Calculated properties

Rb2NiBr2Cl2 (Cmmm) was studied in r2SCAN+U+rVV10, where its net magnetic moment μ equals 0.00 μ_B/atom.
Bi2Ir3S2 (C2/m) was studied in r2SCAN meta-GGA, where its average interband ε₂ between 800 and 2500 nm equals 20.
Within r2SCAN meta-GGA, Ga2ZnRh4Cr (P4/mmm) is found to have a Ga 4s electron count per atom (filled states) of 1.2, an occupied Ga 4s band centre relative to EF of -7.54 eV, a Ga 4p electron count per atom (filled states) of 2.3 and an occupied Ga 4p band centre relative to EF of -4.14 eV.
Within r2SCAN meta-GGA, Mn2Nb6Ti (C2/m) is found to have a plasma energy of 3.35 eV, a vF,rms of 2.70 ×10⁵ m/s, a bulk resistivity × electron mean free path of 13.0 ×10⁻¹⁶ Ω m², a lowest free-carrier plasma energy of 2.40 eV, a maximum plasma frequency of 4.58 eV and a ρλ product along the best axis of 7.37 ×10⁻¹⁶ Ω m².